- SrH2O2 in Pnma, Pb substituting for Sr, 1 in 8: optB88-vdW (remark: doubtful: it includes the strain energy of another functional's geometry) ΔE_sub 4.65 eV
- CsKAgSb in No. 11: LDA calculated largest spacing between adjacent energy levels near the Fermi level 0.918 eV, calculated electronic gap between occupied and empty levels 0.918 eV